H$_{\mathrm{i}}^{×}$ in Mg$_{3}$Pd$_{12}$Ag in P4/mmm (simulation box of 32 atoms) was studied in HSE06, where its DOS near E$_{F}$ (about ±0.4 eV) equals 0.617 states/eV per atom.